Computed values

We ran LDA (VWN) on RhAs (P63/mmc) and found that its mean density of states in a window of roughly ±0.2 eV centred on EF is 0.587 states/eV per atom and its average band velocity magnitude at EF is 5.891 10⁵ m/s.

We ran PET-OMAD-S (machine-learned potential) on CdHg3Sn2Si2P8 (C2) and found that its formation enthalpy is 0.0 eV per atom.

When Br (No. 64) is calculated with r2SCAN+rVV10, the directionally averaged hole effective mass (harmonic mean) is 2.830 mₑ.

We ran r2SCAN meta-GGA on FeNbO3 (R-3c) and found that its ρ is 5.731 g cm⁻³, its average nearest-neighbor distance is 1.969 Å, its lattice constant a is 5.235 Å, its c-axis length is 14.41 Å and its mean bond length between the Fe site and its 3 nearest neighbours is 1.950 Å.

We ran MACE-MPA-0 (machine-learned potential) on MnTaNb (No. 156) (lattice parameters set to TiTaNb values) and found that its polycrystalline shear modulus in the Voigt-Reuss-Hill approximation is 28.48 GPa, its modulus of elasticity (Hill average) is 71.52 GPa, its elastic stiffness c11 is 62.77 GPa, its elastic stiffness c12 is 19.30 GPa, its elastic stiffness c13 is 50.93 GPa and its elastic stiffness c33 is 151.0 GPa.

When BaSb (No. 189) is calculated with GGA-PBEsol, the V/N is 42 A^3/atom.

We ran MACE-MPA-0 (machine-learned potential) on LuAsO4 (P21/c) and found that its formation enthalpy is -2.4 eV per atom.

When Rb2CuAgHfTe4 (C222) is calculated with GGA-PBEsol, the V/N is 32 A^3/atom.

We ran r2SCAN meta-GGA on Sr6AsP2At3 (No. 12) (uniaxial strain ∥ [100]: -2%) and found that its maximum distance from P to its first-shell neighbors is 3.044 Å and its mean transverse strain ε_trans is 0.518 %.

We ran r2SCAN-L on CdGe2 (No. 166) and found that its mean density of states in a window of roughly ±0.2 eV centred on EF is 0.317 states/eV per atom and its average band velocity magnitude at EF is 9.867 10⁵ m/s.

We ran PET-OMAD-S (machine-learned potential) on MgZrTe2 (No. 194) (P = 1 GPa) and found that its V/N is 24 A^3/atom.

When Ca3HfRh8 (No. 156) is calculated with HSE06 hybrid DFT (remark: doubtful: it includes the strain energy of another functional's geometry), the formation enthalpy is -0.5 eV per atom.

We ran HSE06 hybrid DFT on Ba2Pd4AuSb3 (No. 115) and found that its calculated energy gap is 0.0 eV.

We ran HSE06 hybrid DFT on LiLuPtGe (No. 216) and found that its V/N is 17 A^3/atom.

When Sn4Se3SC4N4F4 (No. 6) (+1.5% biaxial strain in (001), no Poisson relaxation) is calculated with HSE06 hybrid DFT, the calculated energy gap is 3.3 eV.

We ran HSE06 hybrid DFT on CsOsF6 (No. 166) (uniaxial strain ∥ [1-100]: +0.5%) and found that its lattice constant a is 8.149 Å, its c-axis length is 8.213 Å, its ρ is 4.626 g cm⁻³, its average nearest-neighbor distance is 2.052 Å, its min. Os–1NN distance is 1.892 Å and its maximum distance from Os to its first-shell neighbors is 1.893 Å.

When CuAgP2O4 (P1) is calculated with r2SCAN meta-GGA, the V/N is 15 A^3/atom.

We ran DFT-LDA on VMnIrAu (Pmmm) (remark: doubtful) and found that its net spin moment is 0.4 Bohr magnetons per atom.

When SnIr3O8 (No. 71) is calculated with TM, the mean density of states in a window of roughly ±0.4 eV centred on EF is 0.460 states/eV per atom.

When Ga2SSeTe (No. 6) is calculated with HSE06+D3(BJ), the calculated Eg^dir is 1.123 eV.

When Ba3Nb2SnO9 (P-3m1) (+2% biaxial strain in the (10-10) plane, other dimensions held) is calculated with DFT-LDA, the mean density of states in a window of roughly ±0.4 eV centred on EF is 0.300 states/eV per atom.

We ran M11-L on Al3GaP4S12Se4 (No. 1) and found that its directionally averaged hole effective mass (harmonic mean) is 1.057 mₑ.

When Zr2VFe3 (No. 166) (parallel spin alignment) is calculated with PBEsol+SOC, the calculated energy gap is 0.0 eV.

We ran r2SCAN meta-GGA on WMoRuCo5 (C2) (-2.4% uniaxial strain along [010]) and found that its V/N is 12 A^3/atom.